low-density amorphous InGaZnO4 (4.75 g/cm³), Ga atom (bonded to 4 O at 1.79 to 1.94 Å), no defects, quench #5 by HSE06 on r2SCAN geometries (remark: such values missed their lab check; a learned potential made the glass; the sign means little, as η is near 1) => C_Q(⁷¹Ga) 23.4 MHz
a-Ga2O3, Ga atom (bonded to 4 O at 1.82 to 1.90 Å), no defects, quench #3 by HSE06 on r2SCAN geometries (remark: such values missed their lab check; a learned potential made the glass) => C_Q(⁷¹Ga) -17.0 MHz
amorphous In-Ga-Zn oxide (In:Ga:Zn = 1:2:1), Ga atom (bonded to 5 O at 1.82 to 2.10 Å), defect-free, quenched sample 1 by LAK on r2SCAN geometries (remark: such values missed their lab check; a learned potential made the glass) => C_Q(⁷¹Ga) -19.2 MHz